DFT results

We ran r2SCAN on CaPtCuAl₅ (Imm2) and found that its asymmetry parameter of the electric field gradient at Cu is 0.38. We ran r2SCAN+rVV10 on the 189Os Mössbauer spectrum of Rb2OsCl5F (I4mm) and found that its signed quadrupole coupling constant (QCC) of Os is 19.81 mm/s, its zz component of the Os electric-field-gradient tensor in its principal axis system is 27.8 ×10²¹ V/m² and its asymmetry parameter of the electric field gradient at Os is 0.00. We ran r2SCAN on PdPt₂Sn₄ (R-3m) and found that its zz component of the Pt electric-field-gradient tensor in its principal axis system is -7.32 ×10²¹ V/m² and its asymmetry parameter of the electric field gradient at Pt is 0.00. When Fe on Hf's site in Hf7ZrO16 (P-1) (site 2i at 0.33 0.59 0.47, in the growth that favours it most) is calculated with r2SCAN with HSE06 band edges (remark: further charges may be stable), the formation energy with the Fermi level at midgap is 0.46 eV.